Computed values

- bixbyite indium sesquioxide [Ia-3], Mo_In–Ga_In complex, charge +1, spin 1, on the In site with 6 O at a mean 2.18 Å and the In site with 6 O at a mean 2.19 Å, about C1 symmetry, nucleus: In with 6 O at 2.13 to 2.26 Å, 3.38 Å from the atom with the most spin: DD-PBE0 on HSE06 geometries quadrupole coupling eQVzz/h of ¹¹⁵In 127 MHz, net spin on the atom (in its Voronoi cell) 0.009 electrons